{"formula": "a-InGaZnO4 at a low density of 5.24 g/cm³", "case": "In atom (bonded to 5 O; 3.99 Å from the defect) at an O vacancy (charge +2; the missing O was bonded to 2 In and 2 Zn; nearest metals Zn at 2.3 Å, In at 2.5 Å, Zn at 3.1 Å, Ga at 3.3 Å and In at 3.3 Å)", "xc": "r2SCAN meta-GGA", "remark": "not checked against measurements; a learned potential made the glass; without the cell's charged background, about 0.2 eV higher per unit of positive charge; with the core hole its sign may differ", "initial-state ΔBE(In 1s) vs. the In mean in the defect-free film [eV]": -0.46, "In 1s BE shift (initial state only, same atom, defective minus pristine) [eV]": 0.06}